Calculated properties

amorphous InGaZnO_x (In/Ga/Zn molar ratio 10/1/1), In atom (bonded to 6 O; 2.99 Å from the defect) at interstitial H (charge -1; as H on metal; nearest metals In at 1.9 Å, In at 2.0 Å, Zn at 2.5 Å, In at 3.0 Å and In at 3.6 Å) by r²SCAN (remark: not checked against measurements; a learned potential made the glass; usually not the lowest form at this charge; without the cell's charged background, about 0.2 eV higher per unit of positive charge; with the core hole its sign may differ) -> initial-state In 1s core-level binding energy shift relative to the In average in the defect-free film -0.12 eV, initial-state In 1s core-level shift (CLS) from the same atom's binding energy in the pristine structure -0.26 eV
am-In2O3, In atom (bonded to 6 O; 3.80 Å from the defect) at an O vacancy (charge 0; the missing O was bonded to 4 In; nearest metals In at 1.7 Å, In at 2.2 Å, In at 2.3 Å, In at 2.6 Å and In at 3.8 Å) by r²SCAN (remark: not checked against measurements; a learned potential made the glass; it may ionize in a larger cell; includes a lasting rearrangement of the glass; with the core hole its sign may differ) -> initial-state In 1s core-level binding energy shift relative to the In average in the defect-free film -0.25 eV, initial-state In 1s core-level shift (CLS) from the same atom's binding energy in the pristine structure -0.02 eV